Simulation summary

When IrSeBr [Pmn21, #31] is calculated with r2SCAN+rVV10, the net moment is 0.0 μB per atom.